DFT results

Compound	System	Functional	Remark	Share of O in the valence band edge	Share of Sb in the conduction band edge	Share of O in the conduction band edge	Share of Sc in the conduction band edge
rutile TiO2 with 4 Sc for Ti and 4 Sb for Ti in 8 formula units	lowest arrangement found, stress-free, space group Cmmm	r²SCAN+rVV10	not checked against measurements	1	0.43	0.37	0.20